- O vacancy with added N near the interface of amorphous Al2O3 on β-Ga2O3(-201), distance into β-Ga2O3 from interface 1: 1.1 Å: DFT-r2SCAN (remark: one site in one model; not checked against measurements) binding energy (positive if bound) relative to a free N atom (charge +1 before and after) 4.08 eV, binding energy (positive if bound) relative to a free N atom (charge 0 before and after) 4.75 eV, binding energy (positive if bound) relative to a free N atom (Fermi level at the VBM of β-Ga2O3) 2.35 eV, binding energy (positive if bound) relative to a free N atom (Fermi level at mid-gap of β-Ga2O3) 4.75 eV, binding energy (positive if bound) relative to a free N atom (Fermi level at the CBM of β-Ga2O3) 5.60 eV
- model 2 of the a-SiO2/a-InGaZnO4 interface with a nearby O vacancy and added N, 0.5 Å into the a-InGaZnO4 from interface 1: HISS (remark: one site in one model; includes a wider rearrangement of the stack; a lower structure may be missing; an unsure charge correction; not checked against measurements) binding energy (positive if bound) relative to a free N atom (Fermi level at mid-gap of amorphous InGaZnO4) 3.23 eV
- an O vacancy with added N near the interface of amorphous HfO2 on amorphous SiO2, 5.5 Å into the amorphous HfO2 from interface 1: DFT-HSE06 (remark: one site in one model; a lower structure may be missing; includes a wider rearrangement of the stack; not checked against measurements) binding energy (positive if bound) relative to a free N atom (charge +2 before and after) 2.07 eV